A neutral Ta vacancy in Al2TaNbO8 (space group Pnc2) (48-atom cell, from the pure elements) was studied in SevenNet-l3i5 (machine-learned potential), where its defect formation energy equals 17.42 eV. The neutral O_i defect in Ga3InS4 (space group P3m1) (32-atom cell, from the pure elements) was studied in PBE+D4 (remark: doubtful: it includes the strain energy of another functional's geometry), where its defect formation energy equals -2.34 eV. Within PBE+D3(BJ), the neutral Vac_Se defect (site 3 of 3) in nevskite (bismuth monoselenide) (36-atom cell, Bi-rich) is found to have a defect formation energy of 1.17 eV. The neutral Vac_P defect (site 2 of 6) in NbTaP2 (space group Cm) (36-atom cell, from the pure elements) was studied in MACE-MPA-0 (machine-learned potential), where its defect formation energy equals 3.26 eV. Within DFT (LDA), the neutral Te_Bi defect (site 1 of 3) in GeBi3SbTe7 (space group P3m1) (36-atom cell, from the pure elements) (remark: doubtful: it includes the strain energy of another functional's geometry) is found to have a defect formation energy of 1.19 eV. Within WC, a neutral Ga vacancy (site 3 of 3) in Ga5BAs6 (space group Pmm2) (24-atom cell, from the pure elements) (remark: doubtful: it includes the strain energy of another functional's geometry) is found to have a defect formation energy of 2.61 eV. Within DFT (LDA), the neutral Sb_As defect (site 1 of 2) in Ga2SbAs (space group P-4m2) (24-atom cell, from the pure elements) is found to have a defect formation energy of 0.39 eV. Within MACE-MPA-0 (machine-learned potential), the neutral O_i defect in PtSeS (space group P3m1) (36-atom cell, from the pure elements) (remark: doubtful: it includes the strain energy of another functional's geometry) is found to have a defect formation energy of 0.24 eV. Within PBE+D3(BJ), the neutral S_W defect in WNbS4 (space group R3m) (24-atom cell, from the pure elements) is found to have a defect formation energy of 5.83 eV. Within DFT (LDA), a neutral Nb vacancy (site 1 of 3) in TaNb3N4 (space group Pmm2) (32-atom cell, from the pure elements) (remark: doubtful: it includes the strain energy of another functional's geometry) is found to have a defect formation energy of 2.54 eV. Within DFT-PBE, the neutral Zr_Ti defect (site 1 of 2) in Ti2ZrHfO8 (space group Pm) (24-atom cell, from the pure elements) is found to have a defect formation energy of -0.69 eV. The neutral Si_Ge defect in Si2CGe (space group R3m) (28-atom cell, from the pure elements) was studied in DFT-PBE, where its defect formation energy equals -0.32 eV. The neutral B_i defect in zirconium silicon telluride (space group P4/nmm) (24-atom cell, from the pure elements) was studied in DFT-PBEsol, where its defect formation energy equals 2.17 eV. The neutral Re_Hf defect in Re2Hf (space group P63/mmc) (36-atom cell, Re-rich) was studied in PET-OMat-S (machine-learned potential), where its defect formation energy equals 1.21 eV. Within SevenNet-l3i5 (machine-learned potential), a neutral S-on-Se antisite in Pb2SSe (space group P4/nmm) (32-atom cell, from the pure elements) is found to have a defect formation energy of 0.05 eV. The neutral Vac_Cl defect (next to 2 Ca and 2 Sn) in SnCa2PCl3 (space group P4/mmm) (28-atom cell, from the pure elements) was studied in DFT-PBE, where its defect formation energy equals 2.89 eV. Within DFT-PBEsol, the neutral Vac_N defect in Nb2CN (space group Pmmn) (32-atom cell, from the pure elements) is found to have a defect formation energy of 1.52 eV. The neutral Vac_N defect (site 1 of 4) in alpha-silicon nitride (28-atom cell, N-rich) was studied in BLYP (remark: doubtful: it includes the strain energy of another functional's geometry), where its defect formation energy equals 5.46 eV. Within DFT (LDA), the neutral Vac_Se defect (5-fold site) in potassium triselenide (space group Cc) (30-atom cell, K-rich) is found to have a defect formation energy of -0.34 eV. The neutral Ga_Al defect (site 2 of 3) in Al3GaO6 (space group R3) (40-atom cell, from the pure elements) was studied in MACE-MPA-0+D3(BJ) (machine-learned potential), where its defect formation energy equals 3.06 eV. A neutral In-on-Sc antisite (site 2 of 3) in Sc5InN6 (space group P2/m) (24-atom cell, from the pure elements) was studied in DFT-PBE, where its defect formation energy equals 4.80 eV. Within DFT (LDA), the neutral Se_S defect (site 1 of 3) in In4S5Se (space group C2) (40-atom cell, from the pure elements) is found to have a defect formation energy of 0.40 eV. Within DFT-PBEsol, the neutral Vac_O defect (5-fold site) in CoBa2O4 (space group Pnma) (28-atom cell, from the pure elements) (remark: not the ground state) is found to have a defect formation energy of 2.03 eV. Within PET-OMAD-S (machine-learned potential), a neutral Ag interstitial in LaAg2 (space group Fd-3m) (24-atom cell, Ag-rich) is found to have a defect formation energy of 1.97 eV. The neutral Vac_Ir defect in Bi2AgIrLu2 (space group R3m) (24-atom cell, from the pure elements) was studied in DFT-PBEsol, where its defect formation energy equals 1.36 eV. Within vdW-DF2, the neutral Vac_Mo defect in 2H-molybdenum disulfide (space group P63/mmc) (under +1% of biaxial strain in the (0001) plane, 24-atom cell, S-rich) (remark: doubtful: it includes the strain energy of another functional's geometry) is found to have a defect formation energy of 2.53 eV. Within r2SCAN+rVV10, the neutral Vac_S defect (site 1 of 3) in SnNbS3Se (space group P3m1) (24-atom cell, from the pure elements) (remark: doubtful: it includes the strain energy of another functional's geometry) is found to have a defect formation energy of 2.08 eV. Within rev-vdW-DF2, a neutral Mo vacancy (next to 6 Te) in MoSeTe (space group P-6m2) (24-atom cell, from the pure elements) is found to have a defect formation energy of 2.78 eV. Within revTPSS, the neutral Vac_Zr defect (4-fold site) in TiZr2HfO8 (space group I-4) (24-atom cell, from the pure elements) (remark: doubtful: it includes the strain energy of another functional's geometry) is found to have a defect formation energy of 16.36 eV. The neutral Vac_Ir defect in Al4CuIrRu2 (space group Pmmm) (32-atom cell, from the pure elements) was studied in MACE-MPA-0 (machine-learned potential), where its defect formation energy equals 1.82 eV. Within SevenNet-l3i5 (machine-learned potential), a neutral Ge-on-Sn antisite in SnGe (space group P63mc) (36-atom cell, Ge-rich) is found to have a defect formation energy of 0.14 eV. A neutral Cd vacancy in CdHg3Se4 (space group P-42m) (under -0.5% of biaxial strain in the (001) plane, 32-atom cell, from the pure elements) was studied in PET-MAD-S 1.6 (machine-learned potential), where its defect formation energy equals 2.76 eV.